Simulation summary

Q: What does PET-MAD give for barium aluminum silicide (Ba3Al2Si3) in P-62m (temperature: 800)?
A: The maximum minus minimum axial CTE (300–800 K, uMLIP MD) is 10.6 ×10⁻⁶ K⁻¹.